Simulation summary

crystal & space group & functional & remark & result \\
\hline
Ca4BiPO & I4mm, #107 & r²SCAN & signs depend on the cell's orientation & nonlinear optical coefficient d33 7.72 pm/V; nonlinear optical coefficient d31 -2.84 pm/V \\
Sc6NiTe2 & P-62m, #189 & r²SCAN & - & square root of the per-axis mean-square displacement (MSD) of Sc at 0 K 0.050 angstrom; square root of the per-axis mean-square displacement (MSD) of Ni at 0 K 0.058 angstrom; square root of the per-axis mean-square displacement (MSD) of Te at 0 K 0.036 angstrom \\
ZnMnCr4Te8 & F-43m, #216 & r²SCAN+rVV10 & - & average phonon frequency 146 cm⁻¹; Debye temperature ΘD based on the mean phonon frequency ⟨ω⟩ 280 K; maximum phonon gap 21 cm⁻¹; phonon zero-point energy EZP 27.1 meV/atom; specific heat capacity at constant volume cV (T = 298 K) 0.247 kJ/(kg K) \\
tricalcium diborate (Ca3(BO3)2) & R-3c, #167 & r²SCAN & - & first moment of the normalized calcium partial phonon density of states 225 cm⁻¹; first moment of the normalized boron partial phonon density of states 896 cm⁻¹; first moment of the normalized oxygen partial phonon density of states 470 cm⁻¹ \\